Calculated properties

ZnInGaO4 (space group R3m), interstitial As, ordered model, charge +3, no free-carrier scattering, 1e20 defects/cm³, averaged over directions; PBEsol (partly with r²SCAN force constants) + T-matrix and Boltzmann transport (remark: the same calculation in r2SCAN missed its lab check on dopants that give free carriers; the defect's scattering is probably a little low; the real, disordered material conducts heat much less well; rough, as an atom is too loosely held to be harmonic); lattice contribution to the thermal conductivity at 200 K: 16.6 W/mK; lattice contribution to the thermal conductivity at 400 K: 9.52 W/mK; lattice contribution to the thermal conductivity at 600 K: 6.88 W/mK
α-aluminium oxide (space group R-3c), substitutional S on the O site (S_O), charge state +4, off-site S (interstitial–vacancy-like), free-carrier scattering neglected, defect concentration 1×10²⁰ cm⁻³, directionally averaged; HSE06 (partly with r²SCAN force constants) + T-matrix and Boltzmann transport (remark: the same calculation in r2SCAN missed its lab check on dopants that give free carriers; the defect's scattering is probably a little low); lattice contribution to the thermal conductivity at 200 K: 34.8 W/mK; lattice contribution to the thermal conductivity at 400 K: 18.0 W/mK; lattice contribution to the thermal conductivity at 600 K: 12.9 W/mK
zincblende gallium(III) arsenide (space group F-43m), Co in an interstitial position (Co_i), q = +1, S = 2/2, without phonon–carrier scattering, n_def = 1×10²⁰ cm⁻³; HSE06 (partly with r²SCAN force constants) + T-matrix and Boltzmann transport (remark: the same calculation in r2SCAN missed its lab check on dopants that give free carriers; the defect's scattering is probably a little low; leaves out scattering by the defect's spin or reorientation); lattice contribution to the thermal conductivity at 200 K: 52.5 W/mK; lattice contribution to the thermal conductivity at 400 K: 27.1 W/mK; lattice contribution to the thermal conductivity at 600 K: 18.0 W/mK
monoclinic hafnium dioxide (space group P21/c), substitutional As on the O site (As_O), threefold-coordinated O site, charge state +5, As relaxed off-site into an interstitial–vacancy-like configuration, free-carrier scattering neglected, defect concentration 1×10²⁰ cm⁻³, directionally averaged; PBEsol (partly with r²SCAN force constants) + T-matrix and Boltzmann transport (remark: the same calculation in r2SCAN missed its lab check on dopants that give free carriers; the defect's scattering is probably a little low; the host's anharmonic force constants fit less well than usual); lattice contribution to the thermal conductivity at 200 K: 11.3 W/mK; lattice contribution to the thermal conductivity at 400 K: 6.76 W/mK; lattice contribution to the thermal conductivity at 600 K: 5.03 W/mK
zinc-blende GeSi (space group F-43m), interstitial P, ordered model, charge -1, no free-carrier scattering, 1e20 defects/cm³; r²SCAN + T-matrix and Boltzmann transport (remark: this method missed its lab check on dopants that give free carriers; the real, disordered material conducts heat much less well); lattice contribution to the thermal conductivity at 200 K: 37.8 W/mK; lattice contribution to the thermal conductivity at 400 K: 25.9 W/mK; lattice contribution to the thermal conductivity at 600 K: 20.9 W/mK
corundum-type gallia, Mg in an interstitial position (Mg_i), direction-averaged, q = +2, n_def = 1e20 cm⁻³, carrier-phonon scattering not included; PBEsol (partly with r²SCAN force constants) + T-matrix and Boltzmann transport (remark: the same calculation in r2SCAN missed its lab check on dopants that give free carriers; the defect's scattering is probably a little low); lattice contribution to the thermal conductivity at 200 K: 19.0 W/mK; lattice contribution to the thermal conductivity at 400 K: 9.37 W/mK; lattice contribution to the thermal conductivity at 600 K: 6.42 W/mK
3C-SiC (space group F-43m), Cu on C's site, charge +2, 1 unpaired electron, no free-carrier scattering, 1e20 defects/cm³; HSE06 (partly with r²SCAN force constants) + T-matrix and Boltzmann transport (remark: the same calculation in r2SCAN missed its lab check on dopants that give free carriers; the defect's scattering is probably a little low; leaves out scattering by the defect's spin or reorientation; may not be converged in the phonon mesh; rough, as its electronic state depends on the k-points); lattice contribution to the thermal conductivity at 200 K: 176 W/mK; lattice contribution to the thermal conductivity at 400 K: 126 W/mK; lattice contribution to the thermal conductivity at 600 K: 99.2 W/mK